According to HSE06+rVV10 on r²SCAN+rVV10 geometries, one Mg atom on free-standing monolayer 1H-MoSe2 with two Se vacancies, one in each face and as close as they can be (remark: not checked against measurements) has an out-of-plane migration barrier through the layer from the landing site of 1.78 eV. At the a mean-field microkinetic model on rev-vdW-DF2 (worse than guessing on published processes) level, thermal ALD of RuSi using RuCl₄ followed by SiH₄ on Ru/Si-terminated CsCl-type RuSi(110) (doses: 10 Pa for 2 s then 100 Pa for 10 s, with 5 s purges) (remark: this model missed its lab check; growth from the precursor alone may be false; some by-products' volatility is assumed; self-limited growth, off the film's composition; the amount may depend on the film's assumed reach) shows a net growth per cycle (GPC) of Ru at 300 °C of 11 atoms/nm² and a net growth per cycle (GPC) of Si at 300 °C of 16 atoms/nm².